{"formula": "otherwise H-covered Si(001)-2×1", "case": "band of the antisymmetric Si-H stretch of SiH3 bonded to Si (4 modes per cell) at the reacting site after the step Si2H6(g) → SiH3* + SiH3* (at the two atoms of one dimer (bare Si and bare Si)), 2.4 nm² cell", "xc": "r²SCAN+rVV10", "remark": "the product may have lower forms", "mean bond length ⟨r⟩ of the stretching bonds [Å]": 1.486, "Cartesian harmonic force constant k coupling the two atoms along their bond [eV/Å²]": 16.5}
{"formula": "β-Si3N4(0001) (NH2: 6.0 nm⁻², NH: 6.0 nm⁻²)", "case": "band of the Hf-N stretch of NH2 bonded to Hf (mixed with the rock of NH2 bonded to Hf and Si; motion of the slab's own bonds; one mode per cell) at the reacting site after the step N-HfCl3* + NH3 → N-HfCl2(NH2)* + HCl (earlier: HfCl4 binds at N-H and loses Cl as HCl), 1.5 nm² per periodic cell", "xc": "r²SCAN+rVV10", "remark": "the product may have lower forms", "mean bond length ⟨r⟩ of the stretching bonds [Å]": 2.108, "Cartesian harmonic force constant k coupling the two atoms along their bond [eV/Å²]": 11.5}
{"formula": "a-SiO2 (4.1 OH/nm²)", "case": "band of the C-H stretch of CH2 bonded to C and N (the lower in wavenumber of 2 such; one mode per cell) at the reacting site after the step O-H* + Hf(NEtMe)4 → O-Hf(NEtMe)3* + HNEtMe, 1.5 nm² per periodic cell", "xc": "rev-vdW-DF2", "remark": "one small patch, and a learned potential made the glass; the product may have lower forms", "mean bond length ⟨r⟩ of the stretching bonds [Å]": 1.112}
{"formula": "hydroxylated α-Al2O3(0001) slab bearing 15.3 bridging OH per square nanometer of surface", "case": "band of the O-H stretch of hydrogen-bonded OH bonded to two Al (2 modes per cell) at the reacting site before the step O-H* + MoOCl4 → O-MoOCl3* + HCl, 1.4 nm² per periodic cell", "xc": "rev-vdW-DF2", "mean bond length ⟨r⟩ of the stretching bonds [Å]": 0.986}